DFT results

CaYAuZn (F-43m) was studied in DFT-r2SCAN, where its Ca 3d contribution to N(E_F) in states per eV per Ca atom equals 0.36, its Y 4d contribution to N(E_F) in states per eV per Y atom equals 0.96, its Au 5d contribution to N(E_F) in states per eV per Au atom equals 0.075 and its Zn 3d contribution to N(E_F) in states per eV per Zn atom equals 0.008.

MnRuAs6 (C2/m) was studied in DFT-r2SCAN, where its Mn 3d contribution to N(E_F) in states per eV per Mn atom equals 0.19, its Ru 4d contribution to N(E_F) in states per eV per Ru atom equals 0.054, its As 4s contribution to N(E_F) in states per eV per As atom equals 0.007 and its As 4p contribution to N(E_F) in states per eV per As atom equals 0.042.

Within DFT-r2SCAN, Y3Zn2In2 (C2/m) is found to have an Y 4d contribution to N(E_F) in states per eV per Y atom of 0.97, a Zn 3d contribution to N(E_F) in states per eV per Zn atom of 0.013, an In 5s contribution to N(E_F) in states per eV per In atom of 0.025 and an In 5p contribution to N(E_F) in states per eV per In atom of 0.39.

Within DFT-r2SCAN, La5Cu5O13 (P4/m) is found to have a La 5d contribution to N(E_F) in states per eV per La atom of 0.007, a La 4f contribution to N(E_F) in states per eV per La atom of 0.005, a Cu 3d contribution to N(E_F) in states per eV per Cu atom of 0.22 and an O 2p contribution to N(E_F) in states per eV per O atom of 0.095.

Au2Zn8Sn (C2/m) was studied in DFT-r2SCAN, where its Au 5d contribution to N(E_F) in states per eV per Au atom equals 0.066, its Zn 3d contribution to N(E_F) in states per eV per Zn atom equals 0.007, its Sn 5s contribution to N(E_F) in states per eV per Sn atom equals 0.033 and its Sn 5p contribution to N(E_F) in states per eV per Sn atom equals 0.56.

Within DFT-r2SCAN, Mg7In12Sn (R-3) is found to have an In 5s contribution to N(E_F) in states per eV per In atom of 0.14, an In 5p contribution to N(E_F) in states per eV per In atom of 0.40, a Sn 5s contribution to N(E_F) in states per eV per Sn atom of 0.080 and a Sn 5p contribution to N(E_F) in states per eV per Sn atom of 0.52.

Sc3Sn (Pmmn) was studied in DFT-r2SCAN, where its Sc 3d contribution to N(E_F) in states per eV per Sc atom equals 0.49, its Sn 5s contribution to N(E_F) in states per eV per Sn atom equals 0.005 and its Sn 5p contribution to N(E_F) in states per eV per Sn atom equals 0.094.

ordered CaGa1.5Al0.5 (Cm) was studied in DFT-r2SCAN, where its Ca 3d contribution to N(E_F) in states per eV per Ca atom equals 0.25, its Ga 4s contribution to N(E_F) in states per eV per Ga atom equals 0.055, its Ga 4p contribution to N(E_F) in states per eV per Ga atom equals 0.18 and its Al 3p contribution to N(E_F) in states per eV per Al atom equals 0.20.

URhGa (P-62m) was studied in DFT-r2SCAN, where its U 6d contribution to N(E_F) in states per eV per U atom equals 0.36, its U 5f contribution to N(E_F) in states per eV per U atom equals 1.38, its Rh 4d contribution to N(E_F) in states per eV per Rh atom equals 0.20, its Ga 4s contribution to N(E_F) in states per eV per Ga atom equals 0.019 and its Ga 4p contribution to N(E_F) in states per eV per Ga atom equals 0.28.

Within DFT-r2SCAN, La2Bi2O7 (Fd-3m) is found to have a La 5d contribution to N(E_F) in states per eV per La atom of 0.073, a La 4f contribution to N(E_F) in states per eV per La atom of 0.067, a Bi 6s contribution to N(E_F) in states per eV per Bi atom of 0.72, a Bi 6p contribution to N(E_F) in states per eV per Bi atom of 0.061 and an O 2p contribution to N(E_F) in states per eV per O atom of 0.48.

Fe7Co (P2/m) was studied in DFT-r2SCAN, where its Fe 3d contribution to N(E_F) in states per eV per Fe atom equals 0.59 and its Co 3d contribution to N(E_F) in states per eV per Co atom equals 0.30.

Within r2SCAN+rVV10, AuSnTe (Pca21) is found to have an Au 5d contribution to N(E_F) in states per eV per Au atom of 0.20, a Sn 5s contribution to N(E_F) in states per eV per Sn atom of 0.17, a Sn 5p contribution to N(E_F) in states per eV per Sn atom of 0.32, a Te 5s contribution to N(E_F) in states per eV per Te atom of 0.028 and a Te 5p contribution to N(E_F) in states per eV per Te atom of 0.58.